{"compound": "GaN (gallium(III) nitride)", "system": "point defect Co(i), charge +1, spin 1, about C3v symmetry, nucleus: N with 4 Ga at 1.96 to 2.00 Å, 2.41 Å from the atom with the most spin, mean of 3 alike", "method": "PBEsol on HSE06 geometries", "¹⁴N isotropic hyperfine coupling constant [MHz]": 10.4, "b(¹⁴N) in A∥ = a + 2b [MHz]": 1.43, "e²Qq/h (¹⁴N) [MHz]": -0.47, "∫(ρ↑ − ρ↓) dV over the atom's Voronoi cell [electrons]": 0.048}
{"compound": "o-hafnia", "space_group": "Pca21, #29", "system": "point defect W(i)", "method": "HSE06", "remark": "a lower state may be missing; a charge may not be stable; this method missed its lab check on levels", "ZPL energy for electron capture by the +4 charge state [eV]": 3.36, "reorganisation energy λ for electron capture by a centre of charge +4 [eV]": 1.01, "average phonon energy ⟨ħω⟩ for electron trapping at a defect of charge +4 [meV]": 78, "lower bound on the Huang–Rhys factor S for electron capture in charge state +4": 13.0, "classical barrier for electron capture by multiphonon emission at a center of charge +4 [eV]": 1.37, "emission maximum assuming radiative electron capture by a center of charge +4 [eV]": 2.35}
{"compound": "surface step CH2ICHO* + O* → CH2ICO* + OH* on the (0001) face of ruthenium", "method": "harmonic transition-state theory on RPBE//rev-vdW-DF2", "remark": "only an estimate, as no saddle converged; a reactant or product has no intact minimum", "log10 of the forward rate constant in site⁻¹ s⁻¹ at 200 °C and unit coverages": 4.9, "log10 of the forward rate constant in site⁻¹ s⁻¹ at 300 °C and unit coverages": 6.5, "log10 of the forward rate constant in site⁻¹ s⁻¹ at 400 °C and unit coverages": 7.7}
{"compound": "reaction CH2C* → CH2* + C* on Ni/Si-terminated NiSi(010) (axes b < a < c)", "method": "optB88-vdW//rev-vdW-DF2", "remark": "not checked against measurements", "reaction energy at infinite separation of the adsorbed species [eV]": 0.28}
{"compound": "amorphous Al2O3 with a surface F density of 7.2 nm⁻²", "system": "MoO2Cl2 adsorbed on a full inhibitor layer of aniline (bound by aniline → aniline*; 0.9 per nm²), supercell area of 1.11 nm²", "method": "r2SCAN+rVV10", "remark": "not checked against measurements; includes a rearrangement of the surface; one patch of a glass that a learned potential made; the slab has a lower form", "non-dissociative adsorption energy (negative if bound) [eV]": -1.02}
{"compound": "the gas-phase reaction SiMe3(NEt2) + NH3 → SiMe3(NH2) + HNEt2", "method": "ωB97M-V//PBE0-D3(BJ)", "remark": "not checked against measurements", "ΔH(298 K) of reaction [kJ/mol]": -2.3, "ΔG (298 K, 1 bar) [kJ/mol]": -12, "ΔG (500 K, 1 bar) [kJ/mol]": -20, "ΔG (700 K, 1 bar) [kJ/mol]": -29}
{"compound": "amorphous Si3N4 with 4.3 NH2 and 4.3 NH per 100 Å² of surface", "system": "bis(ethylcyclopentadienyl)ruthenium adsorbed on a full inhibitor layer of butyltrihydroxysilane (bound by Si(nBu)(OH)3 + NH2* → SiC4H11O3* + NH3; 3.4 per nm²), less one molecule per cell,, surface cell area 1.16 nm², p = 10 Pa", "method": "transition-state theory on r2SCAN+rVV10", "remark": "not checked against measurements; one patch of a glass that a learned potential made; the reference layer relaxed to a lower form; the slab has a lower form; with estimated vibrations", "common logarithm of the fraction of sites occupied by the intact molecule at equilibrium at 250 °C, disregarding reactions": -3.1}
{"compound": "a regular C-C bond near the interface of SiO2 on the polar faces of 4H-SiC (model 4)", "system": "1.1 Å into the 4H-SiC from interface 1, the Si face, (0001), of 4H-SiC against SiO2, total charge 0, reaction: C-C + NH3 → C-NH2 + H-C", "method": "HSE06", "remark": "one path at one site in one model; not checked against measurements", "Ea,fwd [eV]": 3.29, "back-reaction barrier, Eb,rev [eV]": 2.07, "reaction energy [eV]": 1.22}
{"compound": "an O vacancy in a stack of monoclinic HfO2(010) between TiN(001) electrodes with 3.7 more O per nm²", "system": "2.0 Å from the electrode's outer plane at interface 1, at a site bonded to 2 Hf + 1 Ti, 9.4×10¹³ per cm²", "method": "LAK", "remark": "one site in one model; only metastable here; includes a wider rearrangement of the stack; not checked against measurements", "defect formation energy at the electrode Fermi level, referenced to O2 molecules [eV]": 6.33, "energy change for transferring the O from this site into the electrode in place of an inner N, which shifts towards or into the interface (negative when favourable) [eV]": 7.60, "reaction energy for O scavenging from this site by an existing N vacancy in the electrode (negative = exothermic) [eV]": 2.14, "energy cost of taking O from this site to the nearer interface (negative = energy gain) [eV]": 4.05}
{"compound": "free pair of neutral copper and cesium atoms", "system": "lowest of the calculated electronic states", "method": "scalar-relativistic r2SCAN", "remark": "the basis may hold a barely bound electron too tightly", "HOMO energy at 0.4 Å [eV]": -0.79}
{"compound": "InAuCa", "space_group": "Pnma, #62", "system": "DFT-r2SCAN optimised structure, b0 < a0 < c0", "method": "r2SCAN + SOC", "ρ₀λ product along a (constant mean free path approximation) [×10⁻¹⁶ Ω m²]": 35.3, "resistivity–mean free path product for transport along b, constant-λ approximation [×10⁻¹⁶ Ω m²]": 17.4, "resistivity–mean free path product for transport along c, constant-λ approximation [×10⁻¹⁶ Ω m²]": 22.1, "ρλ (constant λ, from direction-averaged σ) [×10⁻¹⁶ Ω m²]": 22.9}
{"compound": "gaseous MoOCl(OMe)⁻", "system": "doublet, anion of: chloro(methoxo)oxomolybdenum", "method": "ωB97X-D3(BJ)", "Hirshfeld atomic spin population of chlorine": 0.06, "Hirshfeld spin density on the methoxy group": 0.05}
{"compound": "amorphous InGaZnO4 of low density (5.53 g/cm³)", "system": "In atom (with a share of the trapped electrons; neighbours O at 2.14, 2.20, 2.20 and 2.47 Å; nearest metal Ga at 2.60 Å; 1.71 Å from the defect) at an O vacancy (charge 0; the missing O was bonded to 1 In and 2 Ga; nearest metals Ga at 1.5 Å, In at 1.7 Å, Ga at 2.5 Å, Zn at 3.3 Å and In at 3.4 Å)", "method": "HSE06 ΔSCF on r2SCAN geometries", "remark": "not checked against measurements; a learned potential made the glass", "ΔBE(In 3d) relative to the In mean in the defect-free film [eV]": -0.33}
{"compound": "amorphous phase of In-Ga-Zn-O with 2:1:1 cation stoichiometry", "system": "O atom (neighbours Ga at 1.82 Å (which has 4 O), Zn at 1.91 Å (4 O), In at 2.18 Å (6 O)), pristine structure from quench run 3, 1 eV line broadening, absolute energy scale set by the measured peak of ZnO", "method": "r2SCAN with a full core hole", "remark": "such values missed their lab check; a learned potential made the glass", "oxygen K-edge photoabsorption onset (defined by σ reaching 0.25 Mb) [eV]": 531.88, "O K-edge XAS centroid (528–548 eV) [eV]": 538.47, "energy of the 1st of 3 peaks in the oxygen K-edge X-ray absorption spectrum [eV]": 535.3, "O K-edge absorption peak energy (2nd of 3 peaks) [eV]": 538.2, "O K-edge absorption peak energy (3rd of 3 peaks) [eV]": 546.5}
{"compound": "B-Y co-doped wurtzite AlN with 12.5% B and 12.5% Y on the cation sites", "system": "cell relaxed to zero stress, single Al36B6Y6N48 SQS, all units switched together via the layered hexagonal phase", "method": "HSE06 on r2SCAN+rVV10 geometries", "calculated band gap (at the transition state) [eV]": 3.57}
{"compound": "O vacancy with 2 added H atoms near the amorphous Al2O3/amorphous SiO2 interface", "system": "in the amorphous Al2O3, 2.1 Å away from interface 1", "method": "HSE06", "remark": "one site in one model; an unsure charge correction; a lower structure may be missing; not checked against measurements", "E_reaction (passivation, H2 reservoir) at EF = E_midgap of amorphous Al2O3, negative for exothermic [eV]": 0.31}